Task: estimate the SevenNet-0 (machine-learned potential) result for trigonal Ba3SrNb2O9 [P-3m1, No. 164] (-1.5% biaxial strain in the (10-10) plane).
Answer: energy difference ΔE with respect to the unstrained lattice 3.437 meV atom⁻¹ and mean biaxial stress (tension positive) -2.239 GPa

Q: What does TASK give for tetragonal RbZnP [P4/nmm, No. 129]?
A: The me* is 0.25 mₑ.

Q: What does PET-OMat-S+D3(BJ) (machine-learned potential) give for rhombohedral BeZn3S3Se [R3m, No. 160]?
A: The isotropic shear modulus μ (Hill approximation) is 37.40 GPa, the E_VRH is 96.59 GPa, the single-crystal elastic constant C11 is 134.9 GPa, the single-crystal elastic constant C12 is 51.48 GPa, the single-crystal elastic constant C13 is 44.32 GPa and the single-crystal elastic constant C33 is 144.3 GPa.

Q: What does PBEsol give for hexagonal Rb2Ag2SeTe [P-6m2, No. 187] (-2% biaxial strain in the (10-10) plane) (remark: without LO-TO splitting)?
A: The ω_max(Γ) is 173 cm^-1.

Q: What does r2SCAN give for rhombohedral Ta2W3Ni [R-3m, No. 166]?
A: The D_calc is 16.73 g/cm³, the mean distance to the closest neighbouring atom is 2.716 angstrom, the a is 5.130 angstrom, the lattice parameter c is 12.70 angstrom and the average distance from the W site to its 6 nearest neighbors is 2.571 angstrom.

Task: estimate the PBEsol result for hexagonal HfPtGe [P6_3mc, No. 186].
Answer: volume per atom 17.3 Å3/atom

Task: estimate the r2SCAN result for Mg4GeTe3S2 [Cm].
Answer: lowest optical-branch frequency at the BZ center (negative for an imaginary mode) -105.5 cm^-1

Q: What does PBEsol give for stannite-type Cu2CdSiTe4?
A: The E_form is -0.13 eV per atom.